Simulation summary

Within DFT (r2SCAN), RuNb2Ta2 (space group I4/mmm) is found to have a N(E_F) with SOC of 0.57 per eV per atom and a binding energy per atom relative to free atoms (SOC included) of 7.03 eV atom⁻¹.